Simulation summary

As measured, undoped VMoO5 (P4/n) has an optical gap of 0.9 eV (direct allowed plot, lower of two edges, photoacoustic spectroscopy). HISS gives an In-on-vanadium substitution in vanadyl molybdate in P4/n (1/4 substitution) (remark: doubtful) a calculated widest gap near the Fermi level of 2.922 eV. r2SCAN+D3(BJ)-ATM gives Cu substituting for Zn (site 1 of 3) in Cd2HgZn3S6 in P3m1 (1 in 12) (remark: doubtful: the moment doesn't fit the electron count, so bands are partly filled on this k-mesh) a calculated widest gap near the Fermi level of 1.168 eV and a calculated gap between filled and empty levels of 0.000 eV.